Ag2Sc2ZrS6 [P-31m] | r2SCAN | dE_g/dP -60.5 meV/GPa | calculated hydrostatic deformation potential of the gap (dE_g/dlnV) 3.92 eV | calculated rate of change of the minimum vertical gap with the natural logarithm of volume 3.06 eV | bulk modulus of elasticity 64.7 GPa
Ba2Ag3Te4 [Cmce] | r²SCAN+rVV10 | density of states at the Fermi energy 0.064 per eV per atom
Au7Al3 [P63mc] | r2SCAN | N_5d(E_F) of Au in states/(eV·Au atom) 0.091 | N_3p(E_F) of Al in states/(eV·Al atom) 0.41
Rb2Rh2USe6 [C2/m] | r²SCAN+rVV10 | effective electron mass at 8° to the a direction 0.89 m_e | conduction-band effective mass along b 1.4 m_e | electron effective mass at 8° from the normal to the ab plane 3.9 m_e